Compound; Space group; Case; expt.; Method; Remark; Calculated energy gap [eV]
CoCrTa2; Fm-3m; -; -; r2SCAN+SOC; -; 0.0
LiNOPb; R3m; -; -; GGA-PBEsol; doubtful: the gap is so narrow that the bands may be crossed or inverted; 0.1
Zr3BC3; P4/mmm; -; -; HISS; -; 0.0
InP; P42/mnm; -; InP (phase not stated): band gap 1.35 eV (direct, approximate); r2SCAN+D3(BJ)-ATM; -; 1.2
AgHgLiS4Si; I-4; same cell size and shape as AgLiHgSiSe4; -; HSE; -; 1.7
lithium niobite (LiNbO2); -; -; -; GW (G0W0@HSE06); -; 2.7
InBP2; R3m; +2.4% uniaxial strain along [1-100], other dimensions held; -; GGA-PBEsol; -; 0.0
AgCuSe4Sr2; C2/m; -; -; HSE; -; 0.5